{"compound": "Mn2CoS4", "space_group": "C2/m", "method": "r2SCAN", "remark": "not the ground state; doubtful: the cell isn't fully relaxed", "formation enthalpy [eV per atom]": -0.8}
{"compound": "Pd5YMgAsP", "space_group": "P4mm", "method": "mBEEF", "formation enthalpy [eV per atom]": -0.9}
{"compound": "CsAsS3", "space_group": "Immm", "method": "AM05", "remark": "doubtful: it includes the strain energy of another functional's geometry", "formation enthalpy [eV per atom]": -0.5}
{"compound": "ThCaI6", "space_group": "C2/m", "system": "free-standing 2D crystal, layer count 1", "method": "rVV10", "formation enthalpy [eV per atom]": -1.6}
{"compound": "W2NbS5Te", "space_group": "Cm", "method": "r2SCAN", "remark": "doubtful: it includes the strain energy of another functional's geometry", "formation enthalpy [eV per atom]": -0.9}
{"compound": "arsenopyrite-type FeAsSe", "method": "HSE06", "remark": "doubtful: it includes the strain energy of another functional's geometry", "formation enthalpy [eV per atom]": 0.0}
{"compound": "Mg3Y2Cu", "space_group": "P63/mmc", "method": "PBEsol", "formation enthalpy [eV per atom]": -0.1}
{"compound": "CdCs2GeSO3", "space_group": "P1", "method": "LDA", "remark": "doubtful: it includes the strain energy of another functional's geometry", "formation enthalpy [eV per atom]": -1.6}
{"compound": "ZnPt2MgSr", "space_group": "I-4m2", "method": "rMS-RPBEl", "remark": "doubtful: it includes the strain energy of another functional's geometry", "formation enthalpy [eV per atom]": -0.7}
{"compound": "Ir2HfSc", "space_group": "P4/mmm", "method": "PBEsol", "formation enthalpy [eV per atom]": -0.9}
{"compound": "AlCuNiNb", "space_group": "F-43m", "method": "r2SCAN+rVV10", "formation enthalpy [eV per atom]": -0.3}
{"compound": "Al8LaCa3", "space_group": "R3m", "method": "HSE06", "formation enthalpy [eV per atom]": -0.4}